{"compound": "beta-Ga2O3", "space_group": "C2/m", "system": "Au on Ga's site, on the Ga site with 6 O neighbours at a mean 2.00 Å, net spin 0 μB at charge 0 and 1 μB at charge -1", "method": "DD-r²SCAN", "remark": "such barriers missed their lab check, and real ones can be far lower", "classical capture barrier from the configuration-coordinate curves (electron capture at charge 0) [eV]": 0.02, "Marcus capture barrier (electron capture at charge 0) [eV]": 0.02}
{"compound": "reaction Co(acac)2(g) + 16/3 O3(g) → Co(s) + 10 CO2(g) + 7 H2(g)", "system": "acac: acetylacetonate", "method": "RPBE//rev-vdW-DF2", "remark": "this method missed its lab check, putting depositions too far uphill", "electronic reaction energy [eV]": -38.53, "reaction free energy with each gas at 1 bar (200 °C) [eV]": -46.10, "reaction free energy with each gas at 1 bar (300 °C) [eV]": -47.44, "reaction free energy with each gas at 1 bar (400 °C) [eV]": -48.79}
{"compound": "pre-reaction complex of the gas-phase protolysis HfF4 + HN(CH3)2 → Hf(N(CH3)2)F3 + HF", "system": "spin singlet", "method": "PBE0-D3(BJ)//ωB97X-D3(BJ)", "remark": "not checked against measurements", "enthalpy at 298 K relative to the separated reactants [kJ/mol]": -111.8}
{"compound": "Mg substituting for Al at the Σ3 (111)[1-10] symmetric tilt grain boundary in IrAl with the CsCl structure", "system": "A = 0.62 nm² per solute", "method": "PBEsol", "remark": "not checked against measurements; the fracture surfaces are metastable", "Rice-Wang change in the work of separation per solute atom (negative if embrittling) (solute at its most stable site on either fracture surface) [eV]": 0.10}
{"compound": "hexagonal dipalladium silicide", "space_group": "P-62m, hexagonal", "system": "Ni incorporated on the Si sublattice, lowest-energy inequivalent site, rich limits bounded by the elemental phases or spontaneous vacancy formation, competing compounds not considered", "method": "optB86b-vdW on r²SCAN geometries", "remark": "not checked against measurements", "solution energy (Pd-rich, Ni from bulk Ni) [eV]": 0.14, "solution energy (Si-rich, Ni from bulk Ni) [eV]": 2.16}
{"compound": "H diffusion along the coincidence interface of Mo(110) with Ti(0001)", "system": "matched at 15:14 surface cells, rotated by 0.4°, Ti strained by 1.4% and -0.6%", "method": "PBEsol", "remark": "the same calculation in r2SCAN missed its lab check; an idealized interface; the defect probably lies lower away from the interface; a lower structure of the clean boundary exists", "energy of the interstitial H above the most stable state of H there [eV]": 0.00}
{"compound": "clean rutile TiO2 (110) surface", "system": "ordered monolayer of the amine C10H6F17N (R-NH2 → RNH2*, R = 1H,1H,2H,2H-perfluorodecyl), packing density 3.49 molecules/nm², 2 per supercell", "method": "rev-vdW-DF2", "remark": "sensitive to the slab's thickness", "number of gauche bonds in the tails [per cell]": 1, "mean number of bonds to the surface [per molecule]": 1, "mean bond length from the molecule's N to the surface's Ti [Å]": 2.29}
{"compound": "otherwise clean GaN(10-10), one In in the nearest like top site (not bonded to the site)", "system": "reaction NH3(g) + CH3* → NH2* + CH4(g) (exchange with a surface group; the molecule's H atom bonds to the surface group's C atom, and the rest of the molecule stays on the surface) at a surface Ga atom, H* on an N next to the site, 1.32 nm² cell", "method": "transition-state theory on RPBE//r²SCAN+rVV10", "remark": "not checked against measurements; a higher saddle may lie on the way; the barrier may be largely the molecule's release from another site; the saddle may be that of another motion; this method's largest rise lies between other states", "log10 of the rate of crossing the barrier in s⁻¹ (from the gas at 1 Torr, per free site, 700 °C)": 1.7, "log10 of the rate of crossing the barrier in s⁻¹ (from the gas at 1 Torr, per free site, 900 °C)": 2.0, "log10 of the rate of crossing the barrier in s⁻¹ (from the gas at 1 Torr, per free site, 1100 °C)": 2.2, "log10 of the rate constant of crossing the barrier in s⁻¹ (from the adsorbed state, 700 °C)": 8.6, "log10 of the rate constant of crossing the barrier in s⁻¹ (from the adsorbed state, 900 °C)": 9.7, "log10 of the rate constant of crossing the barrier in s⁻¹ (from the adsorbed state, 1100 °C)": 10.4}
{"compound": "Si(110):H (one H per top Si atom) plus 3.2 nm⁻² of extra H", "system": "recoil ejection of SiH3 from the surface, 4.1 eV center-of-mass recoil of SiH3 along the outward normal, with its Si atom 0.91 Å below the highest atom and 1 Si-Si bond to the substrate, cell area 1.25 nm², T = 0 K, one trajectory", "method": "r²SCAN molecular dynamics", "rise of the SiH3 (at 11.77 fs) [Å]": 0.57, "rise of the SiH3 (at 22.05 fs) [Å]": 1.01, "rise of the SiH3 (at 37.46 fs) [Å]": 1.56, "rise of the SiH3 (at 55.54 fs) [Å]": 2.04, "rise of the SiH3 (at 79.74 fs) [Å]": 2.51}
{"compound": "m-hafnium(IV) oxide", "system": "S incorporated on the O sublattice adjacent to N incorporated on the O sublattice, charge 0, spin 1/2, on the O site with 4 Hf at a mean 2.20 Å and the O site with 3 Hf at a mean 2.08 Å, about C1 symmetry, nucleus: O with 4 Hf at 2.14 to 2.30 Å, 5.36 Å from the atom with the most spin", "method": "r²SCAN on HSE06 geometries", "remark": "this charge is never the stable one; in a test radical the isotropic part was over 25% off the all-electron value", "isotropic ¹⁷O hyperfine coupling a [MHz]": -7.50, "axial ¹⁷O hyperfine coupling b (A∥ = a + 2b) [MHz]": -2.31}
{"compound": "the reaction Ni(CO)* → Ni* + CO* on Al-terminated Ni2Al3(10-11)", "method": "harmonic transition-state theory on RPBE//rev-vdW-DF2", "log10 of the forward rate constant in s⁻¹ (200 °C)": 3.0, "log10 of the forward rate constant in s⁻¹ (300 °C)": 4.7, "log10 of the forward rate constant in s⁻¹ (400 °C)": 5.9, "log10 of the backward rate constant in s⁻¹ (300 °C, per site at unit coverages)": 12.9}
{"compound": "monoclinic indium gallium zinc oxide", "space_group": "P2/m, monoclinic", "system": "N incorporated on the O sublattice adjacent to N incorporated on the O sublattice, Ga and Zn ordered in rows, charge +1, spin 1/2, on the O site with 2 Ga and 2 Zn at a mean 1.99 Å and the O site with 2 Ga and 2 Zn at a mean 1.99 Å, about C2h symmetry, nucleus: In with 6 O at 2.17 to 2.22 Å, 5.34 Å from the atom with the most spin, mean of 4 alike", "method": "r²SCAN on HSE06 geometries", "quadrupole coupling eQVzz/h of ¹¹⁵In [MHz]": 128, "net spin on the atom (in its Voronoi cell) [electrons]": 0.000}
{"compound": "the gas-phase protolysis TaH3Cp2 + HCOOH → TaH3(HCOO)Cp + CpH", "method": "PBE0-D3(BJ)//ωB97X-D3(BJ)", "remark": "the same calculation in ωB97M-V missed its lab check on activation energies; part of the path wasn't followed, so the barrier may be higher", "activation enthalpy at 298 K (from separated reactants, singlet path) [kJ/mol]": 145.0}
{"compound": "TiB2", "space_group": "P6/mmm", "system": "Sn migration by the vacancy mechanism, on Ti's site, paired with a vacancy of Ti", "method": "r²SCAN", "remark": "not checked against measurements; an upper bound; activation energies built on it missed their lab check", "migration barrier (within the (001) plane) [eV]": 5.77, "upper bound on the migration barrier (in all three dimensions) [eV]": 8.96, "top of the highest hop in which the guest moves (above the lowest guest-vacancy pair) [eV]": 1.15}
{"compound": "cubic diamond (carbon)", "system": "substitutional Na impurity, total magnetic moment 2 μB for q = +1 and 3 μB for q = 0, metastable configuration at q = +1", "method": "DD-r²SCAN", "remark": "may be a broken-symmetry spin state; such values missed their lab check", "relaxation energy (charge +1, from the geometry of charge 0) [eV]": 0.06, "Huang Rhys factor (charge +1, from the geometry of charge 0)": 0.72, "effective phonon energy (charge +1, along the +1/0 configuration coordinate) [meV]": 86, "relaxation energy (charge 0, from the geometry of charge +1) [eV]": 0.06, "Huang Rhys factor (charge 0, from the geometry of charge +1)": 0.70, "effective phonon energy (charge 0, along the +1/0 configuration coordinate) [meV]": 85}
{"compound": "beta-carborundum", "system": "Sn incorporated on the C sublattice, q = +3, 2S = 3, no scattering by free electrons or holes", "method": "r²SCAN + T-matrix and Boltzmann transport", "remark": "this method missed its lab check on dopants that give free carriers; the defect's scattering is probably a little low; leaves out scattering by the defect's spin or reorientation; may not be converged in the phonon mesh; rough, as it's largely extrapolated to long waves", "lattice thermal conductivity at 300 K (1e21 defects/cm³) [W/(m K)]": 52.4}
{"compound": "a shorted capacitor of polar (Pca21) Hf0.5Zr0.5O2 (111) between Ru(0001) electrodes", "system": "6 cation planes thick, ordered alloy, hcp Ru strained to fit the film, abrupt single-domain model, polarization counted from cubic fluorite, with In in place of all the outermost cations and 1/2 O removed for each outermost cation at its top interface", "method": "RPBE on r²SCAN+rVV10 geometries", "remark": "not checked against measurements", "difference between the polarities in the two interfaces' mean electron barrier (polarized up minus down) [eV]": 0.06, "energy difference between the polarities (polarized up minus down) [J/m²]": -0.59}
{"compound": "Si(OH)F2-OSiH3 + 2 HF reaction (aqueous, Si-O cleavage, SiO2 cluster model)", "system": "associative mechanism, 3 additional explicit waters, preformed etchant complex at 1 mol/L", "method": "ωB97M-V/SMD//B3LYP-D4", "remark": "this method missed its lab check", "Gibbs energy of the reactant complex relative to the separated reactants (25 °C) [kJ/mol]": 25.4}
{"compound": "vacant oxygen site near the boundary between (001)-oriented SnO and its amorphous Al2O3 overlayer", "system": "1.7 Å into the amorphous Al2O3 from interface 1, total charge +1, reaction: H in the O vacancy → the vacancy + H on a nearby anion", "method": "r²SCAN+rVV10 + transition-state theory with a kT/h prefactor", "remark": "one path at one site in one model; not checked against measurements", "log10 of the zero-point-corrected forward rate per second (at 125 °C)": -14.4, "log10 of the zero-point-corrected forward rate per second (at 400 °C)": -3.0}
{"compound": "gaseous SiF3(hmds)⁻", "system": "doublet, anion of: (bis(trimethylsilyl)amino)trifluorosilane", "method": "ωB97X-D3(BJ)", "remark": "the ion is at best metastable", "Hirshfeld charge on the central Si atom [e]": 0.28, "least positive Hirshfeld charge on one F atom [e]": -0.29, "most positive Hirshfeld charge on one F atom [e]": -0.23, "Hirshfeld charge on the bis(trimethylsilyl)amido ligand [e]": -0.47, "Hirshfeld spin population on the central Si atom": 0.65, "lowest Hirshfeld spin population on one F atom": 0.02}
{"compound": "initially bare TiN(100), then modified (added H: 2.8 per nm²)", "system": "recoil ejection of TiH from the surface, kick along the outward normal to the group TiH as a whole, which has 5 Ti-N bonds to the surface and whose Ti lies 1.74 Å below the highest atom, 0.71 nm² cell at 0 K", "method": "r²SCAN", "mean length of its Ti-N bonds to the surface (before the kick) [Å]": 2.16, "Ti-H bond length within the group (before the kick) [Å]": 1.74, "total Bader charge of the group (before the kick) [e]": 1.34, "Bader charge of the kicked Ti (before the kick) [e]": 1.84, "mean Bader charge of the N bonded to it (before the kick) [e]": -1.71}
{"compound": "RuCl4* + Al* → RuCl3* + AlCl* on Ru(0001) (13.8 Al/nm² precoverage)", "system": "supercell area of 1.02 nm²", "method": "harmonic transition-state theory on RPBE//rev-vdW-DF2", "remark": "the surface itself rearranges; the barrier may be too low, as DFT didn't follow the whole path; may be too fast, as any rise to the separated fragments isn't counted", "log10 of the forward rate constant in s⁻¹ (200 °C, per site at unit coverages)": 3.6, "log10 of the forward rate constant in s⁻¹ (300 °C, per site at unit coverages)": 5.4, "log10 of the forward rate constant in s⁻¹ (400 °C, per site at unit coverages)": 6.6}
{"compound": "bulk MgF2", "space_group": "P42/mnm", "system": "etch reaction MgF2(s) + 2 Hacnac(g) → Mg(acnac)2(g) + 2 HF(g) (acnac = 4-iminopent-2-en-2-olate)", "method": "ωB97M-V//r²SCAN+rVV10", "remark": "only r2SCAN+rVV10 has a lab check's verdict", "overall reaction energy per atom removed [eV]": 3.22}
{"compound": "orthorhombic dinickel silicide", "space_group": "Pnma, orthorhombic", "system": "vacancy-mediated Sn diffusion, replacing nickel, paired with a nickel vacancy, b the shortest and c the longest axis", "method": "r²SCAN", "remark": "not checked against measurements", "solute-vacancy binding energy (positive if they attract) [eV]": 0.48}